Compound & System & Functional & Remark & Result \\
\hline
Fe(110) coating on Y₂Si₂O₇(111) (thortveitite type) & - & r2SCAN+rVV10 with HSE06 band edges & the interface didn't stay intact & electron Schottky barrier 2.41 eV \\
cubic CsPbF₃(100) contacted by hexagonal Zr(101̄0) & - & r2SCAN+rVV10 with HSE06 band edges & this method failed a lab check: a barrier's change between two metals on one substrate & hole Schottky barrier 0.99 eV \\
Sb(0001) coating on BaWO₄(101) (scheelite type) & - & r2SCAN+rVV10 with HSE06 band edges & - & electron Schottky barrier 3.47 eV \\
Hf₂Ni contact to GaN(101̄0) & - & r2SCAN with HSE06 band edges & this method failed its lab check & electron Schottky barrier 0.57 eV; hole Schottky barrier 2.59 eV \\
trigonal Te(101̄0) contacted by orthorhombic WP₂(111) & - & r2SCAN+rVV10 with HSE06 band edges & this method failed a lab check: a barrier's change between two metals on one substrate & electron Schottky barrier 0.42 eV; hole Schottky barrier 0.00 eV \\
cubic ZnSe(111)A grown on hexagonal SrIn₂P₂(0001) & - & r2SCAN+rVV10 with HSE06 band edges & - & valence band offset ΔE_v (positive if lower in SrIn₂P₂) -1.25 eV; conduction band offset ΔE_c (positive if lower in SrIn₂P₂) 0.09 eV \\
Fd-3m MgAl2O4(110) on Pm-3m NiAl(110) & - & r2SCAN+rVV10 & this method missed its lab check & film k-value (static, out-of-plane) 7.92 \\
Pd(111) coating on TiO₂(001) (brookite structure) & - & r2SCAN+rVV10 & this method failed a lab check: a work of adhesion's change between two substrates & work of separation 1.21 J m-2; metal–substrate work of adhesion W_a (not exceeding 2σ_metal) 1.21 J m-2; Young's contact angle 111 degrees \\
Zn_In at the TiN(001)/InP(001) interface & sheet concentration of 0.72×10¹⁴ atoms/cm² & r2SCAN meta-GGA & a nearly equal site gives another shift; the Fermi level reaches a band edge; an idealized interface; this method failed its lab check on Si and Ge & n-type SBH modulation by the interfacial dopant, relative to the undoped contact 0.39 eV \\
R-3c Ga2O3(0001) on R-3m SnSb2Te4(0001) & - & r2SCAN+rVV10 & - & work of separation 0.42 J m-2; shortest nearest-neighbor distance across the interface 2.88 Å; potential step due to the interface dipole 1.07 eV \\
cubic Cu₃Au(111) on top of rhombohedral InSe(0001) & - & r2SCAN+rVV10 & - & shortest nearest-neighbor distance across the interface 2.58 Å; potential step due to the interface dipole 0.50 eV \\
cubic LaB₆(111) on top of hexagonal MgB₂(0001) & - & r2SCAN+rVV10 & - & work of separation 2.85 J m-2; shortest nearest-neighbor distance across the interface 1.75 Å; work function difference (LaB₆ minus MgB₂) -1.34 eV \\